First-principles data

Mo(CO)6 adsorbed on low-cristobalite SiO₂(101) carrying 4.9 surface-bound Cl per nm² (1.63 nm² surface unit cell) was studied in r²SCAN+rVV10, where its shift in the slab cell's dipole moment caused by adsorption (positive end towards vacuum counted as positive) equals -0.02 e Å, its ΔZPE for adsorption equals 0.02 eV and its ΔS_ads^harm at 250 °C, 1 bar equals -170 J/(mol K).

Within r²SCAN+rVV10, tricarbonyl(1,3-cyclohexadiene)ruthenium adsorbed on amorphous Si₃N₄ with surface densities of 4.3 NH₂ and 4.3 NH per nm² (1.16 nm² surface unit cell) (remark: one patch of a glass that a learned potential made; the slab has a lower form) is found to have a shift in the slab cell's dipole moment caused by adsorption (positive end towards vacuum counted as positive) of -0.38 e Å, a ΔZPE for adsorption of 0.01 eV and a ΔS_ads^harm at 250 °C, 1 bar of -188 J/(mol K).